Computed values

When PdNi$_{6}$In$_{3}$Sn$_{2}$ in P-3m1 is calculated with SevenNet-l3i5 (machine-learned potential), the G$_{Hill}$ is 14.82 GPa, the isotropic Young's modulus in the Voigt–Reuss–Hill (VRH) scheme is 42.72 GPa, the C$_{11}$ is 155.1 GPa, the C$_{12}$ is 128.2 GPa, the C$_{13}$ is 93.74 GPa and the C$_{33}$ is 160.3 GPa.
When WMo$_{2}$S$_{2}$Te$_{4}$ in P3m1 is calculated with LDA (remark: doubtful: it includes the strain energy of another functional's geometry), the enthalpy of formation is -0.5 eV atom⁻¹.
When GaAl3Sb4 in P-43m is calculated with LDA, the electron band mass is 0.11 m_0.
We ran HSE06 on TiWSi$_{4}$ in P4/nmm and found that its theoretical band gap is 0.0 eV.
We ran PET-OMat-S (machine-learned potential) on C15 NbCo2 in Fd-3m and found that its enthalpy of formation is -0.2 eV atom⁻¹. In the lab, NbCo2 (Fd-3m) shows a formation enthalpy of -13.7 kcal/mol (298 K).
When NiPtSe2 in Pnnm (on the lattice of NiPdSe2) is calculated with HSE06, the theoretical band gap is 0.0 eV.
We ran MS0 on La$_{4}$ZnCdAs$_{8}$ in I-42m (+1.5% uniaxial strain parallel to [100]) and found that its theoretical band gap is 0.0 eV.
We ran r2SCAN on PbTi2NbO6 in Fm-3m (at 8 GPa) (remark: doubtful: a missing or small moment may come from starting with too little spin, or none) and found that its cell volume per atom is 11 Å³ per atom.
When K$_{2}$InYI$_{6}$ in R3 is calculated with HSE06, the cell volume per atom is 48 Å³ per atom.
We ran PBEsol on Sc$_{2}$InGa$_{2}$N$_{5}$ in R3m and found that its enthalpy of formation is -0.8 eV atom⁻¹.
When BaCa$_{2}$ZnSi$_{2}$O$_{8}$ in P-3m1 is calculated with HSE06, the theoretical band gap is 6.4 eV.
We ran MACE-MPA-0 (machine-learned potential) on Zr3TiSb4 in P-6m2 (P-6m2 order with 0% unlike pairs) and found that its cell volume per atom is 24 Å³ per atom.
We ran r2SCAN on Fe$_{2}$Rh$_{5}$Cu in I4/mmm (remark: doubtful: it includes the strain energy of another functional's geometry) and found that its enthalpy of formation is 0.0 eV atom⁻¹.
When EuGaSi in P6$_{3}$/mmc is calculated with PBEsol, the cell volume per atom is 21 Å³ per atom.
When VFeCoGe in P4mm is calculated with r2SCAN, the C$_{12}$ is 88.33 GPa, the C$_{13}$ is 116.1 GPa, the C$_{33}$ is 286.3 GPa, the C$_{44}$ is 73.87 GPa, the largest atomic spin magnetic moment is 1.586 Bohr magnetons and the VRH Poisson's ratio is 0.284.
We ran TM on Pb3Hg2S2Te3 in Cm (remark: doubtful: it includes the strain energy of another functional's geometry) and found that its enthalpy of formation is -0.3 eV atom⁻¹.
We ran AM05 on LaCu$_{2}$Ga in R-3m and found that its cell volume per atom is 19 Å³ per atom.
We ran PBEsol+DMFT on VZr$_{2}$SSe$_{5}$ in Cm and found that its largest long-lived d-shell local moment in the paramagnetic state is 1.113 Bohr magnetons, its largest unscreened (instantaneous) d-shell local moment is 2.013 Bohr magnetons and its quasi-particle mass in units of the bare band mass is 1.802.
When SrCu$_{2}$PbSb$_{2}$ in P-3m1 is calculated with PET-MAD-S 1.6 (machine-learned potential), the lowest q = 0 optical phonon frequency ν$_{opt}$ (minus sign if imaginary) is 33.20 1/cm.
When PbZrO$_{3}$ in R-3 is calculated with PBEsol, the C$_{33}$ is 16.69 GPa, the C$_{44}$ is 21.20 GPa, the VRH Poisson's ratio is 0.261, the polycrystalline longitudinal sound velocity is 3.251 km s⁻¹, the v$_{t}$ (polycrystal) is 1.849 km s⁻¹ and the elastic Debye temperature θ$_{D}$ is 241.3 K.
When KBaHgSb in P4$_{2}$/mmc is calculated with PBEsol, the median energy of optical transitions is 1.559 eV and the configurational energy (F-43m ordering taken as zero) is 14.34 meV atom⁻¹.
We ran r2SCAN on La$_{2}$OsRhSi$_{4}$ in Amm2 (+2% [100] uniaxial strain, lateral dimensions fixed) and found that its DOS within ~0.2 eV of E$_{F}$ is 0.416 states/eV per atom, its ΔE vs. the undeformed cell is 5.412 meV atom⁻¹ and its uniaxial normal stress (compression negative) is 4.289 GPa.
We ran LDA on MnFeCo$_{2}$Ni$_{4}$ in Pmm2 (under biaxial strain of -1.5% in the (001) plane) and found that its DOS within ~0.2 eV of E$_{F}$ is 1.119 states/eV per atom, its spin polarisation near the Fermi level is -12.75 % and its largest atomic spin magnetic moment is 3.028 Bohr magnetons.
When W$_{2}$Co$_{3}$Al$_{3}$ in P4mm is calculated with MACE-MPA-0 (machine-learned potential), the enthalpy of formation is -0.1 eV atom⁻¹.
We ran LDA on TaHf$_{6}$ in I4/mmm (remark: doubtful: it includes the strain energy of another functional's geometry) and found that its enthalpy of formation is 0.2 eV atom⁻¹.
When Cd$_{3}$BeS$_{3}$Se in P4/mmm is calculated with MS2 (remark: doubtful: it includes the strain energy of another functional's geometry), the enthalpy of formation is -0.4 eV atom⁻¹.
When Cs$_{2}$NaMnH$_{6}$ in P-3m1 (spin spiral, turn angle 120°) is calculated with CAM-B3LYP, the largest atomic spin magnetic moment is 2.098 Bohr magnetons and the E − E(FM start) is -0.029 meV per Mn atom.
When In$_{5}$GaSb$_{6}$ in C222 (under biaxial strain of +3% in the (010) plane) is calculated with PBEsol, the cell volume per atom is 34 Å³ per atom.
We ran HSE06 on PbS$_{2}$ in I4/mcm (remark: doubtful: it includes the strain energy of another functional's geometry) and found that its enthalpy of formation is -0.3 eV atom⁻¹.
When Ag$_{4}$Zn$_{2}$SnSiO$_{8}$ in P1 (-2.4% biaxial strain parallel to (100), zero out-of-plane strain) is calculated with HSE06, the theoretical lowest direct band-gap energy E$_{dir}$ is 1.675 eV, the ΔE vs. the undeformed cell is 11.88 meV atom⁻¹ and the mean biaxial stress (tension positive) is -5.563 GPa.
We ran r2SCAN on TlHgBr$_{3}$ in Pm-3m and found that its density is 6.319 g/cm³, its mean NN distance is 2.996 Å, its lattice parameter a is 5.533 Å and its average distance from the Tl site to its 12 nearest neighbors is 3.913 Å.
When MnAl in P4/mmm (+3% uniaxial strain along [110]) is calculated with PBEsol+SOC, the DOS within ~0.2 eV of E$_{F}$ is 0.565 states/eV per atom, the largest atomic spin magnetic moment is 2.248 Bohr magnetons and the largest orbital moment magnitude on any atom is 0.032 Bohr magnetons. In experiments on unstrained MnAl (τ, P4/mmm), the ordered moment is 1.94 μB (for Mn).